Calculated properties

Crystal  Space group  Method  Result  experimental value
Ca4TiN4  P-1  r²SCAN  density 3.11 g/cm³; energy above competing phases -51 meV/atom; cohesive energy 4.93 eV/atom  -
ThGe  P6_3/mmc  r²SCAN  density 7.35 g/cm³; energy above competing phases 402 meV/atom; cohesive energy 5.42 eV/atom; states at Fermi level 0.09 per eV per atom  ThGe (NaCl type, Fm-3m): density 9.15 g/cm³ (pycnometry)
InAlI3  P2_1/c  r²SCAN  density 4.17 g/cm³; energy above competing phases 27 meV/atom; cohesive energy 2.59 eV/atom  -
V8MnAl  P4/m  r²SCAN  density 5.94 g/cm³; energy above competing phases 66 meV/atom; cohesive energy 4.51 eV/atom; states at Fermi level 0.75 per eV per atom  -